Simulation summary

WV3Ta4 [P4/mmm, #123] was studied in PET-OMAD-S (machine-learned potential), where its minimum optical phonon frequency ω_min at the Γ point (imaginary modes negative) equals 37.23 cm-1. Within rev-vdW-DF2, CaGeCl4 [C2/m, #12] (on the lattice of CaSnCl4) (remark: doubtful) is found to have an electron band mass of 0.85 mₑ. In5GaAs3Sb3 [Pmm2, #25] (+3.6% uniaxial strain along [100]) was studied in r²SCAN, where its maximum distance from Sb to its first-shell neighbors equals 2.838 angstrom and its average transverse strain equals -1.022 %. Within PBEsol+SOC, γ-PdCl2 [P21/c] is found to have a theoretical energy band gap of 0.44 eV.